When the gas-phase silylation Cu(Me-amd) + SiH4 → Cu(SiH3) + HMe-amd (HMe-amd: N,N'-dimethylacetamidine, Me-amd: N,N'-dimethylacetamidinate) is calculated with r²SCAN-D4//ωB97X-D3(BJ) (remark: not checked against measurements; the saddle lies below the separated products), the activation enthalpy ΔH‡ at 298 K for the singlet pathway from isolated reactants is -54.0 kJ mol⁻¹.